Compound  Case  Functional  Bader charge on the Ag atom [e]  Atomic moment of silver by Hirshfeld analysis [μB]  Total magnetisation [μB]  Closest Ag–N distance [Å]  Closest Ag–O distance [Å]
single Ag atom on free-standing graphene with a divacancy, 4 rim atoms replaced by N and O in turn  as adsorbed  r²SCAN+rVV10  0.67  0.00  0  2.27  2.43